When a substitutional Cu impurity at the Ti site in titanium diboride (P6/mmm) (chemical-potential range limited by precipitation of the pure elements or by vacancies forming spontaneously, without other compounds as competing phases) is calculated with optB86b-vdW on r2SCAN geometries (remark: not checked against measurements; may not be converged with the cell's size), the solution energy of Cu under Ti-rich conditions, relative to bulk Cu is 5.07 eV and the solution energy of Cu under B-rich conditions, relative to bulk Cu is 1.78 eV. We ran r2SCAN+rVV10 on r2SCAN geometries on an additional K atom in organosilicate glass (SiCOH) containing one CH3 group for every three Si (in charge state +1, E_F = (E_VBM + E_CBM)/2, averaged over the most favourable site per cell) (remark: not checked against measurements; the glass is a bond-switching model) and found that its formation energy with μ_K = E(bulk K) is -2.13 eV and its solution energy relative to an isolated K atom is -3.05 eV. We ran rev-vdW-DF2 on r2SCAN+rVV10 geometries on one H2 molecule in borophosphosilicate glass (BPSG) with 3 B and 2 P atoms per 14 Si atoms (Si28B6P4O75 cell) (lowest-energy site in one cell, centered 3.06 Å from the nearest atom of the pristine glass, shortest contact H–O 2.73 Å) (remark: not checked against measurements; the glass is a bond-switching model) and found that its energy of solution from the gas phase (negative if energetically favourable) is -0.16 eV. When the V_Ni–F complex in nickel monosilicide (Pnma) (F coordination: 2 Si, incl. E_f(V_Ni) vs. elemental Ni, F source: HF, H2 released) is calculated with r2SCAN (remark: not checked against measurements), the E_sol (no ZPE) is 3.61 eV and the E_sol (with ZPE) is 3.55 eV. We ran RPBE on r2SCAN geometries on an extra Al atom in amorphous W50Si20N30 (relaxed from the largest voids, mean over sites) (remark: not checked against measurements; a learned potential made the glass; the glass settled further at some sites) and found that its formation energy with μ_Al = E(bulk Al) is -0.05 eV. We ran optB86b-vdW on r2SCAN geometries on a substitutional Mg impurity at the Si site in titanium disilicide (Fddd) (remark: not checked against measurements) and found that its solution energy of Mg relative to bulk Mg and bulk Si is 1.56 eV. When the V_Cu–F complex in copper dialuminide (I4/mcm) (F coordinated by 2 Al, vacancy formation energy included, F referenced to F2 gas and removed Cu to elemental Cu) is calculated with RPBE on rescaled r2SCAN geometries (remark: not checked against measurements; a site further from the vacancy may bind it more), the E_sol (no ZPE) is -1.58 eV and the solution energy with zero-point vibrational energy (ZPVE) evaluated at the r2SCAN level is -1.55 eV. When interstitial Al in Ta2N (P-31m) is calculated with PBEsol on r2SCAN geometries (remark: not checked against measurements; it pushes an atom of N off its site), the heat of solution of Al from bulk aluminum is 6.27 eV. When an added Ru atom in a-HfO2 (in charge state +1, E_F = (E_VBM + E_CBM)/2, averaged over the most favourable site per cell) is calculated with PBEsol on r2SCAN geometries (remark: not checked against measurements; a learned potential made the glass), the formation energy with μ_Ru = E(bulk Ru) is 3.06 eV and the solution energy relative to an isolated Ru atom is -4.71 eV. We ran PBEsol on r2SCAN geometries on a substitutional Pt impurity at the Ti site in pentatitanium trisilicide (P63/mcm) (most favorable crystallographically distinct site) (remark: not checked against measurements; a lower electronic state may exist) and found that its solution energy of Pt relative to bulk Pt and bulk Ti is 0.33 eV. We ran r2SCAN on a substitutional Al impurity at the P site in molybdenum monophosphide (P-6m2) (remark: not checked against measurements) and found that its solution energy of Al relative to bulk Al and bulk P is 1.77 eV. We ran r2SCAN on Pt on Ti's site in TiAl3 (I4/mmm) (rich limits set by the pure elements or spontaneous vacancies, ignoring other compounds) (remark: not checked against measurements) and found that its solution energy of Pt under Ti-rich conditions, relative to bulk Pt is 0.20 eV and its solution energy of Pt under Al-rich conditions, relative to bulk Pt is -1.54 eV. When an added Sb atom in a-Al2O3 (in charge state +3, E_F = (E_VBM + E_CBM)/2, averaged over the most favourable site per cell) is calculated with PBEsol on r2SCAN geometries (remark: not checked against measurements; a learned potential made the glass), the formation energy with μ_Sb = E(bulk Sb) is 3.12 eV and the solution energy relative to an isolated Sb atom is 0.02 eV. We ran HSE06 on r2SCAN geometries on an added Be atom in a-SiO2 (in charge state +1, E_F = (E_VBM + E_CBM)/2, averaged over the most favourable site per cell) (remark: not checked against measurements; a learned potential made the glass; charge or spin leaves the guest in some cells) and found that its solution energy relative to an isolated Be atom is -2.61 eV. When an added Na atom in a-Ta3N5 (in charge state +1, E_F = (E_VBM + E_CBM)/2, averaged over the most favourable site per cell) is calculated with HSE06 on r2SCAN geometries (remark: not checked against measurements; a learned potential made the glass), the solution energy relative to an isolated Na atom is -3.62 eV. We ran PBE0-D3(BJ) on r2SCAN+rVV10 geometries on one N2 molecule in Si40C44H60 model of a-SiC:H at 42 at% H (lowest-energy site in one cell, centered 2.46 Å from the nearest atom of the pristine glass, shortest contact N–H 2.40 Å) (remark: not checked against measurements; the glass is a bond-switching model) and found that its energy of solution from the gas phase (negative if energetically favourable) is -0.17 eV. When a substitutional Ni impurity at the Ti site in titanium(III) nitride (Fm-3m) is calculated with r2SCAN (remark: not checked against measurements; may not be converged with the cell's size), the solution energy of Ni relative to bulk Ni and bulk Ti is 4.22 eV. We ran RPBE on r2SCAN geometries on a substitutional Li impurity at the Hf site in hafnium(III) nitride (Fm-3m) (remark: not checked against measurements) and found that its solution energy of Li relative to bulk Li and bulk Hf is 0.04 eV. We ran r2SCAN on an added Ga atom in a-TaN (initially placed in the largest voids and relaxed, averaged over sites) (remark: not checked against measurements; a learned potential made the glass; the glass settled further at some sites) and found that its formation energy with μ_Ga = E(bulk Ga) is 1.29 eV. When a N interstitial in platinum dialuminide (Fm-3m) (energetically preferred site, N with 4 Al and 1 Pt neighbors, NH3 as the N source, H2 released) is calculated with r2SCAN (remark: not checked against measurements; a lower, broken-up form of the interstitial isn't counted), the E_sol (no ZPE) is 2.19 eV and the E_sol (with ZPE) is 1.76 eV. We ran r2SCAN+rVV10 on one Ar atom in hydrogen-free a-SiOC containing 9 at.% carbon (Si42C10O64 cell) (lowest-energy site in one cell, centered 3.41 Å from the nearest atom of the pristine glass, shortest contact Ar–O 3.42 Å) (remark: not checked against measurements; the glass is a bond-switching model) and found that its energy of solution from the gas phase (negative if energetically favourable) is -0.25 eV and its ZPE correction to the solution energy is 0.01 eV. We ran optB86b-vdW on r2SCAN geometries on a substitutional Mo impurity at the Zr site in zirconium boride (P6/mmm) (remark: not checked against measurements; may not be converged with the cell's size) and found that its solution energy of Mo relative to bulk Mo and bulk Zr is 2.42 eV. When one N2 molecule in organosilicate glass (SiCOH) with one methyl group to three Si (modelled as Si30C10O55H30) (at one cell's lowest site, centred 2.51 Å from the nearest atom of the undisturbed glass, closest contact N to H 2.62 Å) is calculated with rev-vdW-DF2 on r2SCAN+rVV10 geometries (remark: not checked against measurements; the glass is a bond-switching model; a structure isn't fully relaxed), the energy of solution from the gas phase (negative if energetically favourable) is -0.22 eV. We ran PBEsol on rescaled r2SCAN geometries on the V_Au–N complex in gold dialuminide (Fm-3m) (N coordinated by 4 Al, vacancy formation energy included, N referenced to N2 gas and removed Au to elemental Au) (remark: not checked against measurements) and found that its E_sol (no ZPE) is 1.93 eV and its solution energy with zero-point vibrational energy (ZPVE) evaluated at the r2SCAN level is 1.93 eV.